Pca2₁ HfO2 with 6.25% In on cation sites, compensated by vacancies on 1.56% of O sites, stress-free, single Hf30In2O63 special quasirandom structure, lowest-barrier path found without constraints for polarization reversal in 32 formula units | DFT-LDA (remark: not checked against measurements) | switching barrier 53.1 meV per formula unit
wurtzite Al0.67Sc0.33N with Be on 2.08% of the cation sites and O on 2.08% of the anion sites, stress-free, single Al31Sc16BeN47O special quasirandom structure, lowest-barrier path found without constraints for polarization reversal in 48 formula units | DFT-LDA (remark: not checked against measurements) | switching barrier 58.3 meV per formula unit